First-principles data

LAK on r2SCAN geometries predicts that a Ga atom (bonded to 4 O at 1.84 to 1.95 Å) in Ga-Zn-O in the amorphous phase (Ga:Zn at. ratio 2:1) (non-defective cell, melt-quench realization 8) (remark: such values missed their lab check; a learned potential made the glass) has a quadrupole coupling C_Q of ⁷¹Ga of 15.8 MHz.

r2SCAN predicts that a Ga atom (bonded to 4 O; 2.81 Å from the defect) at an O vacancy (charge 0; the missing O was bonded to 2 Ga and 1 Zn; nearest metals Ga at 1.4 Å, Ga at 1.6 Å, Zn at 2.3 Å, Ga at 2.8 Å and Ga at 3.2 Å) in Ga-Zn-O in the amorphous phase (Ga:Zn at. ratio 5:1) (remark: such values missed their lab check; a learned potential made the glass) has a quadrupole coupling C_Q of ⁷¹Ga of 23.9 MHz and a field-gradient asymmetry η of 0.82.

LAK on r2SCAN geometries gives a Ga atom (bonded to 4 O at 1.81 to 1.91 Å) in In-Ga-O in the amorphous phase (In:Ga at. ratio 1:5) (non-defective cell, melt-quench realization 6) (remark: such values missed their lab check; a learned potential made the glass) a quadrupole coupling C_Q of ⁷¹Ga of 26.8 MHz.